Q: What does hybrid DFT (HSE06) give for Hg3Cd8CrTe12 (space group No. 1)?
A: The computed electronic band gap is 1.0 eV.

Task: estimate the TASK result for β-HfB2O5.
Answer: computed electronic band gap 5.9 eV

Q: What does r2SCAN+rVV10 give for Sc2OsSn (space group No. 123)?
A: The computed electronic band gap is 0.0 eV.

Task: estimate the DFT (r2SCAN) result for LuCuS2 (space group No. 156).
Answer: computed electronic band gap 1.6 eV

Q: What does hybrid DFT (HSE06) give for RbLaI4 (space group C2/c)?
A: The computed electronic band gap is 4.0 eV.

Q: What does G0W0 from HSE06 with spin-orbit coupling give for In2ZrSe3 (space group No. 11) (start: HSE06)?
A: The computed electronic band gap is 0.6 eV.

Task: estimate the r2SCANh result for InTi7O16 (space group Immm).
Answer: computed electronic band gap 0.0 eV

Q: What does DD-r2SCANH with spin-orbit coupling give for Mg2CdZn2Se5 (space group No. 119)?
A: The computed electronic band gap is 3.0 eV.

Task: estimate the DFT (r2SCAN) result for NeMo12N9 (space group No. 44) (nonmagnetic calculation).
Answer: computed electronic band gap 0.0 eV

Task: estimate the DFT (r2SCAN) result for Ba2TaNb4O9 (space group P4/mmm).
Answer: computed electronic band gap 0.0 eV

Task: estimate the r2SCAN0 result for beta-Y2Si2O7 (space group No. 12).
Answer: computed electronic band gap 7.7 eV

Task: estimate the hybrid DFT (HSE06) result for RbAgCO3 (space group No. 73).
Answer: computed electronic band gap 3.9 eV

Q: What does hybrid DFT (HSE06) give for In2(TeO3)3 (space group No. 62)?
A: The computed electronic band gap is 4.3 eV.

Task: estimate the DD-r2SCANH with spin-orbit coupling result for Mg2ZnO3 (space group No. 71).
Answer: computed electronic band gap 6.3 eV

Q: What does GW (G0W0 from HSE06) give for Ga8BiAs7 (space group No. 216) (start: HSE06)?
A: The computed electronic band gap is 0.7 eV.

Q: What does hybrid DFT (HSE06) give for KTlGeTe5 (space group I4/mcm)?
A: The computed electronic band gap is 0.4 eV.

Q: What does HSE06+D3 give for K2GeSe3 (space group No. 2)?
A: The computed electronic band gap is 2.7 eV.

Q: What does hybrid DFT (HSE06) give for Sr2Ca(BO3)2 (space group No. 15)?
A: The computed electronic band gap is 6.3 eV.

Task: estimate the hybrid DFT (HSE06) result for Sn8Te7Se (space group R3m).
Answer: computed electronic band gap 0.0 eV

Q: What does DFT (r2SCAN) give for KBaAsO4 (space group No. 62)?
A: The computed electronic band gap is 4.9 eV.

Q: What does DFT (r2SCAN) give for Ti2Rh5Ga (space group No. 55)?
A: The computed electronic band gap is 0.0 eV.

Task: estimate the hybrid DFT (HSE06) result for Rb2CrS3 (space group C2/c).
Answer: computed electronic band gap 1.2 eV

Q: What does DFT-PBEsol give for CaHf23N12 (space group Pmm2)?
A: The computed electronic band gap is 0.0 eV.

Q: What does DFT (r2SCAN) give for C14 HfAl2 (space group P63/mmc)?
A: The computed electronic band gap is 0.0 eV.

Q: What does DFT (r2SCAN) give for Hg2WO4 (space group C2/c)?
A: The computed electronic band gap is 2.2 eV.

Task: estimate the hybrid DFT (HSE06) result for alpha-GeSe (space group No. 62).
Answer: computed electronic band gap 0.9 eV
In the lab, it shows a band gap of 1.16 eV (orthorhombic).

Task: estimate the r2SCANh result for LiLaBi2 (space group No. 129).
Answer: computed electronic band gap 0.0 eV

Q: What does DD-RSH-CAM with spin-orbit coupling give for CuCd2GaTe4 (space group No. 121)?
A: The computed electronic band gap is 1.6 eV.

Q: What does hybrid DFT (HSE06) give for monoclinic perovskite BiScO3?
A: The computed electronic band gap is 3.9 eV.

Q: What does r2SCANh give for LaIn8Ga16Al7O48 (space group No. 5)?
A: The computed electronic band gap is 3.6 eV.

Q: What does hybrid DFT (HSE06) give for Ba2MoO5 (space group No. 1)?
A: The computed electronic band gap is 3.9 eV.

Task: estimate the DD-RSH-CAM with spin-orbit coupling result for LiSr4B3N6 (space group No. 229).
Answer: computed electronic band gap 4.2 eV